Calculations on AuSn₈Sb (space group C222) (+1.5% biaxial strain in the (010) plane, other dimensions held) with vdW-DF-cx yield a density of states within about 0.2 eV of the Fermi level of 0.488 states/eV per atom.